DFT results

Y4NiMn3O12 in P-1, transition: Curie; HSE06 fit to orders, Monte Carlo (remark: from a doubtful fit); Curie temperature TC from exchange parameters fitted to HSE06 energies of magnetic configurations: 125 K